Computed values

With r2SCAN+U, we obtain for Tl₂CaFeF₆ (I4/mmm) an electron DOS mass m_de of 0.43 m0, a N_C (300 K) of 7e+18 cm⁻³, an energy separation to the next conduction band of the same spin of 1.08 eV, an energy separation to the opposite-spin conduction band minimum of 0.05 eV, an effective mass of a hole (m*_h) of 38 m0 and a density of states effective mass of holes of 17 m0.